Simulation summary

With HISS, we obtain for the point defect F_{N} in gallium mononitride (net spin moment: 0 μB for charge +2, 1 μB for charge +1) (remark: one charge is never the lowest (negative U); such values missed their lab check) a relaxation energy (charge +2, from the geometry of charge +1) of 1.38 eV. With HSE06, we obtain for the point defect C_{O} in monoclinic hafnium(IV) oxide (lowest-energy configuration for each charge state) (remark: the supercell may bias an open shell's anisotropy; not checked against measurements) a lowest principal value of the elastic dipole (positive if it expands the crystal) (charge +1, Fermi level at the valence band top) of -0.3 eV, a middle principal value of the elastic dipole (positive if it expands the crystal) (charge +1, Fermi level at the valence band top) of 2.6 eV and a highest principal value of the elastic dipole (positive if it expands the crystal) (charge +1, Fermi level at the valence band top) of 10.0 eV. Calculations on tetragonal (P4mm) BaTiO₃(001) sandwiched between short-circuited Rh(001) electrodes (16 cation planes thick, ending in TiO2 below and BaO above, fcc Rh strained to fit the film, abrupt single-domain model, polarized toward the top interface) with LDA on r2SCAN+rVV10 geometries (remark: not checked against measurements; a band edge may be pinned at the Fermi level) yield an out-of-plane electric field in the film (negative if it opposes the polarization) of 0.9 MV/cm. With r2SCAN+rVV10 on rev-vdW-DF2 geometries, we obtain for an ordered monolayer of the thiol C6H6S (R-SH → RS* + H*, R = phenyl, H* on a surface anion) on bare (111) surface of Cu₂O (remark: this kind of calculation missed its lab check; a non-stoichiometric surface may be more stable; at one density or more, the molecules pull a cation off the surface, and may etch it; at one density or more, includes a rearrangement of the surface) a packing density with the lowest energy per molecule (out of 3.23 and 4.84) of 3.23 molecules/nm². Calculations on gaseous AlCl(OSiH3) (name: chloro(siloxo)aluminium) with ωB97X-D3(BJ) yield a zero-point energy of 0.847 eV and a highest harmonic wavenumber of 2254 cm-1. With optB88-vdW//rev-vdW-DF2, we obtain for a (110) slab of scandium trialuminide (Pm3̄m) (outer planes as cut: AlSc/Al2/AlSc/Al2 at depths of 0.0/1.4/2.9/4.3 Å) (remark: not checked against measurements) a work function of 3.83 eV. Calculations on the reaction Ir(CH₂CHCH₂)(CO)₃* + H* → Ir(CO)₃* + CH₃CHCH₂* on the Ir(111) surface with optB88-vdW//rev-vdW-DF2 (remark: this method puts whole depositions too far uphill; a bond is so stretched that an adsorbate may be little more than its pieces; a ligand is bound by another atom than usual) yield a reaction energy (each species adsorbed separately) of -0.21 eV. Calculations on Ca₂Pt₂Cd (Immm) (r2SCAN-relaxed structure, a < b < c) with r2SCAN yield a mean Fermi velocity of 7.66 ×10⁵ m/s. With r2SCAN, we obtain for an O atom (bonded to 1 In, 1 Ga and 2 Zn; 3.74 Å from the defect) at an O vacancy (charge +2; the missing O was bonded to 2 In and 2 Zn; nearest metals In at 2.4 Å, Zn at 2.4 Å, Zn at 2.5 Å, In at 2.7 Å and Ga at 3.4 Å) in a-InGaZnO₄ at a low density of 5.24 g/cm³ (remark: not checked against measurements; a learned potential made the glass; without the cell's charged background, about 0.2 eV higher per unit of positive charge; with the core hole its sign may differ) an initial-state O 1s binding-energy shift (relative to its element's mean in the defect-free film) of 0.18 eV and an initial-state O 1s binding-energy shift (relative to the same atom without the defect) of 0.33 eV. Calculations on the point defect Tiᵢ in indium monoarsenide (each chemical potential set to the energy per atom of the pure element) with rev-vdW-DF2 with HSE06 band edges (remark: a lower state may be missing; not checked against measurements) yield a formation energy with Fermi level in mid gap of 0.41 eV and a most stable charge with Fermi level in mid gap of 3 e. Calculations on an In atom (bonded to 6 O at 2.09 to 2.37 Å) in amorphous In-Ga-Zn-O (In:Ga:Zn = 10:1:1) (defect-free quenched configuration #1) with r2SCAN with semicore states (remark: such values missed their lab check, which had only other elements; a learned potential made the glass) yield a quadrupole coupling C_Q of ¹¹⁵In of -232 MHz. With harmonic transition-state theory on optB88-vdW//rev-vdW-DF2, we obtain for the reaction PF* → F* + P* on Co(0001) (remark: the same calculation in rev-vdW-DF2 missed its lab check on barriers) a log10 of the forward rate constant in s⁻¹ (200 °C) of 6.0, a log10 of the forward rate constant in s⁻¹ (300 °C) of 7.2, a log10 of the forward rate constant in s⁻¹ (400 °C) of 8.1 and a log10 of the backward rate constant in s⁻¹ (300 °C, per site at unit coverages) of 5.5. With CCSD(T)//ωB97X-D3(BJ), we obtain for the electron-attachment-induced cleavage of vapor-phase InCl₂(NH₂) into neutral InCl(NH₂) and the atomic chlorine anion (remark: not checked against measurements) a thermochemical threshold energy at 0 K of 0.33 eV. Calculations on the gas-phase abstraction Ga(CH3)3 + CH3 → Ga(CH2)(CH3)2 + CH4 with ωB97M-V//ωB97X-D3(BJ) (remark: this method missed its lab check on activation energies) yield an activation enthalpy at 298 K (from separated reactants, doublet path) of 48.5 kJ/mol. Calculations on a Ga atom (neighbours O at 1.76, 1.85 and 1.90 Å; H at 1.56 Å; nearest metal Ga at 3.09 Å; 1.56 Å from the defect) at an O vacancy holding one H (charge +1; as H on metal; the missing O was bonded to 4 Ga; nearest metals Ga at 1.8 Å, Ga at 2.1 Å, Ga at 2.2 Å, Ga at 2.3 Å and Ga at 3.4 Å) in Ga₂O₃ (amorphous) with r2SCAN (remark: not checked against measurements; a learned potential made the glass; without the cell's charged background, about 0.2 eV higher per unit of positive charge; with the core hole its sign may differ) yield an initial-state Ga 1s binding-energy shift (relative to its element's mean in the defect-free film) of 0.14 eV and an initial-state Ga 1s binding-energy shift (relative to the same atom without the defect) of 0.22 eV. Calculations on an O atom (bonded to 1 Ga and 2 Zn; to 1 Ga and 3 Zn without the defect; 2.93 Å from the defect) at an O vacancy holding two H (charge 0; as two H on metals; the missing O was bonded to 3 In; nearest metals In at 1.9 Å, In at 2.2 Å, In at 2.3 Å, Zn at 2.9 Å and Zn at 3.2 Å) in amorphous In-Ga-Zn-O (In:Ga:Zn = 4:2:3) with r2SCAN (remark: not checked against measurements; a learned potential made the glass; with the core hole its sign may differ) yield an initial-state O 1s binding-energy shift (relative to its element's mean in the defect-free film) of -0.16 eV and an initial-state O 1s binding-energy shift (relative to the same atom without the defect) of -0.16 eV. Calculations on N on As's site at the As core of the Lomer edge dislocation in GaAs (F-43m) (Burgers vector 1/2⟨110⟩, line along ⟨110⟩, glide plane (001), core structure: 5/7 ring, one defect per 16.0 Å of line) with HSE06 on r2SCAN geometries (remark: the same calculation in r2SCAN missed its lab check in Si; the crystal between the cell's cores is strongly sheared) yield a binding energy to the dislocation (positive if they attract, charge 0) of 1.80 eV. Calculations on the intermediate in the aqueous cleavage of the Si-Cl bond of SiCl2(OH)-Cl by HF (3 further explicit waters, etchant at 1 mol/L, associative path; at this point: adduct) with B3LYP-D4/C-PCM yield a Si-Cl distance (bond to the leaving group) of 2.284 Å, a Si-F distance (new bond) of 1.688 Å and an angle between the new bond and the bond to the leaving group of 178 degrees. Calculations on a vanadium dopant on a Zn site in zinc monoxide (+3 charge state, excluding phonon scattering by free carriers, isotropic average) with PBEsol (partly with r2SCAN force constants) + T-matrix and Boltzmann transport (remark: the same calculation in r2SCAN missed its lab check on dopants that give free carriers; the defect's scattering is probably a little low) yield a lattice thermal conductivity at 300 K (1e17 defects/cm³) of 46.3 W/(m K), a lattice thermal conductivity at 300 K (1e18 defects/cm³) of 45.7 W/(m K), a lattice thermal conductivity at 300 K (1e19 defects/cm³) of 41.0 W/(m K), a lattice thermal conductivity at 300 K (1e20 defects/cm³) of 25.5 W/(m K) and a lattice thermal conductivity at 300 K (1e21 defects/cm³) of 10.2 W/(m K). Calculations on W vacancy in W5Si3 (I4/mcm) (the 16k W site) with r2SCAN + dilute-defect thermodynamics (remark: not checked against measurements) yield an effective formation energy at low temperature (stoichiometric crystal) of 1.29 eV. With r2SCAN, we obtain for S at the coincidence interface of Cu(111) with Ta-terminated rock-salt TaN(111) (one solute atom per 0.72 nm², matched at 13:9 surface cells, rotated by 13.9°, TaN strained by -2.3% and -2.3%) (remark: not checked against measurements; an idealized interface, with no sites tried inside the TaN; the partner has distorted) a segregation energy from a substitutional site in bulk Cu (negative if bound) (most stable site) of -1.08 eV. With r2SCAN+rVV10 on rescaled r2SCAN geometries, we obtain for interstitial N in Mo (Im-3m) (under 1 bar each of NH3 and H2, if no compound forms) (remark: the same calculation in r2SCAN missed its lab check on heats of solution) a log10 of the solubility in N atoms per host atom (100 °C) of -13.6, a log10 of the solubility in N atoms per host atom (400 °C) of -6.7 and a log10 of the solubility in N atoms per host atom (800 °C) of -3.3. With r2SCAN+rVV10, we obtain for the P21/c monoclinic phase of HfO₂ with N dopants at 9.38% of anion sites and charge-neutralizing O vacancies at 4.69% of sites (Hf₃₂O₅₅N₆ supercell, cell shape and volume relaxed to zero stress) (remark: not checked against measurements) a shortest edge of the pseudocubic cell of 5.109 Å, a middle edge of the pseudocubic cell of 5.151 Å and a longest edge of the pseudocubic cell of 5.271 Å. Calculations on the aqueous cleavage of the Si-O bond of SiF3-OGe(OH)3 (a cluster model of SiGe's oxide) by HF (3 further explicit waters, etchant at 1 mol/L, associative path) with B3LYP-D4/C-PCM (remark: this method missed its lab check) yield a Gibbs energy rise at 25 °C (between the two points that set ωB97M-V's barrier) of 20.0 kJ/mol. With harmonic transition-state theory on optB88-vdW//rev-vdW-DF2, we obtain for the formation of iPr-amd* and BH* from BHN(C(CH₃)(NCH(CH₃)₂))(CH(CH₃)₂)* on the (111) surface of copper (iPr-amd: N,N'-diisopropylacetamidinate) (remark: the same calculation in rev-vdW-DF2 missed its lab check on barriers) a log10 of the forward rate constant in s⁻¹ (200 °C) of -0.7, a log10 of the forward rate constant in s⁻¹ (300 °C) of 1.6, a log10 of the forward rate constant in s⁻¹ (400 °C) of 3.3 and a log10 of the backward rate constant in s⁻¹ (300 °C, per site at unit coverages) of 9.0. Calculations on the gas-phase protolysis TaCl5 + N2H4 → Ta(NH2NH)Cl4 + HCl with ωB97X-D3(BJ) yield a transition-state entropy at 298 K and 1 bar (relative to the separated reactants, singlet path, step 2 of 2) of -169.7 J/(mol K) and a zero-point contribution to the transition-state enthalpy (relative to the separated reactants, singlet path, step 2 of 2) of -2.2 kJ/mol. With LAK on r2SCAN geometries, we obtain for a Ga atom (bonded to 5 O; to 6 O without the defect; 3.82 Å from the defect) at an O vacancy (charge +2; the missing O was bonded to 1 In and 2 Ga; nearest metals In at 1.9 Å, Ga at 2.0 Å, Ga at 2.1 Å, In at 3.3 Å and In at 3.4 Å) in amorphous InGaO_x (In/Ga = 1/2) (remark: such values missed their lab check; a learned potential made the glass; includes a lasting rearrangement of the glass) a quadrupole coupling C_Q of ⁷¹Ga of -20.9 MHz. Calculations on B2 ScAl (Pm3̄m) with TASK (remark: not checked against measurements) yield a ballistic conductance per area (across the (001) plane) of 0.350 ×10¹⁵ S/m², a ballistic conductance per area (across the (110) plane) of 0.356 ×10¹⁵ S/m², a ballistic conductance per area (across the (111) plane) of 0.351 ×10¹⁵ S/m² and a ballistic conductance per area (mean over all planes) of 0.353 ×10¹⁵ S/m². Calculations on the gas-phase ion-pair formation e⁻ + Ru(allyl)(CO)3 → Ru(CO)3⁻ + allyl⁺ + e⁻ with PBE0-D3(BJ)//ωB97X-D3(BJ) (remark: not checked against measurements) yield a thermochemical threshold energy at 0 K of 8.95 eV. Calculations on the polar dissociation of an isolated MoO(OH)₂ molecule to Mo(OH)₂⁺ and O⁻ by electron impact with ωB97M-V//ωB97X-D3(BJ) (remark: not checked against measurements; a ground state's spin is unsure) yield a thermochemical threshold energy at 0 K of 12.22 eV. Calculations on an isolated S⁰–Cr⁰ atom pair (pair energy minus the sum of the isolated-atom energies, lowest state found) with scalar-relativistic LDA (remark: not checked against measurements) yield an interaction energy (1.1 Å apart) of 37.72 eV, an interaction energy (1.2 Å apart) of 22.88 eV, an interaction energy (1.3 Å apart) of 12.74 eV, an interaction energy (1.4 Å apart) of 6.126 eV, an interaction energy (1.5 Å apart) of 1.836 eV and an interaction energy (1.6 Å apart) of -0.853 eV. With PBEsol on HSE06 geometries, we obtain for the model's 2 O atoms bonded to two Hf, one Si and one Zr in the amorphous Hf0.5Zr0.5O2 in a stack of Hf₀.₅Zr₀.₅O₂/SiO₂/Si(001) (remark: atoms' shifts narrowly missed their lab check; one small model of the interface; includes this model's interface dipole) a mean initial-state O 1s binding-energy shift (relative to the mean line inside the amorphous SiO2 on the channel's upper face) of 0.55 eV, a lowest initial-state O 1s binding-energy shift (relative to the mean line inside the amorphous SiO2 on the channel's upper face) of 0.53 eV and a highest initial-state O 1s binding-energy shift (relative to the mean line inside the amorphous SiO2 on the channel's upper face) of 0.57 eV.